DFT results

* RhGaF6 [P21/c, No. 14]: r2SCAN volume 11.6 Å³/atom
* (112) ReZrN2 surface [Pnma, No. 62]: PBEsol surface energy 1.64 J/m2
* VInTe3 [P21/m, No. 11]: r2SCAN+rVV10 density 6.07 g/cm³, energy above competing phases 24 meV/atom, cohesive energy 3.50 eV/atom
* Be2Zn2MgTe5 [Pc, No. 7]: r2SCAN+rVV10 volume 26.6 Å³/atom
* AlFe2ThC [Cmcm, No. 63], double counting: fixed, bands: pbesol, kelvin: 600: PBEsol+DMFT at 600 K with a fixed double counting magnetic ions' share of the states at the poorer edge of the gap by DMFT, taken as 0 if there is no gap or a wide band sets it 0.00 %
* Bi6Po2Te4Se3 [C2/m, No. 12]: r2SCAN+D4 bulk modulus 29 GPa
* MnW4Si3 [I4/mcm, No. 140]: r2SCAN largest atomic moment 2.69 μB, magnetisation 0.00 T, size of the spin polarisation at Fermi level 0.00 %, lead of parallel spins over the best other order -38.5 meV per magnetic atom
* V2TaZrSe6 [P3, No. 143]: r2SCAN+rVV10 density 6.77 g/cm³, energy above competing phases 42 meV/atom, cohesive energy 5.20 eV/atom, states at Fermi level 0.25 per eV per atom
* Na4NbO5 [P-1]: r2SCAN density 3.53 g/cm³, energy above competing phases 62 meV/atom, cohesive energy 4.62 eV/atom
* Al3CoFe [P4mm, No. 99]: r2SCAN volume 12.1 Å³/atom
* Fe4WNb [P63mc, No. 186]: r2SCAN net magnetic moment 1.70 μB/atom
* CuPI5 [P21, No. 4]: HSE06+D3 computed band gap 0.00 eV
* TiZrO3 [Ibca, No. 73]: r2SCAN+U formation energy -3.26 eV/atom
* Au2CdGeTe4 [I-42m, No. 121]: r2SCAN computed band gap 0.00 eV
* (11-26) V3Nb2Ge surface [R-3m, No. 166]: PBEsol surface energy 2.71 J/m2
* Ca3SiO5 [P63mc]: HSE06 computed band gap 4.37 eV
* ThTc2O6 [Pnma]: HSE06 computed band gap 2.63 eV
* Mn8CoNi6O23F [P1, No. 1]: HSE06 largest atomic moment 3.01 μB, magnetisation 0.25 T, lead of parallel spins over the best other order -73 meV per magnetic atom
* InGa2AlO6 [C2/c]: r2SCAN computed band gap 2.82 eV
* In5Ni2Co [C222, No. 21]: r2SCAN bulk modulus 94 GPa
* RhMnBiSe4 [Imma, No. 74]: r2SCAN+rVV10 computed band gap 0.00 eV
* Dy2Eu3Si3 [I422, No. 97]: r2SCAN formation energy -0.66 eV/atom
* Sc2ZrO5 [P21/c], no spin: r2SCAN+rVV10 volume 11.9 Å³/atom
* Cu2GeMoO6 [P21/m, No. 11]: r2SCAN net magnetic moment 0.00 μB/atom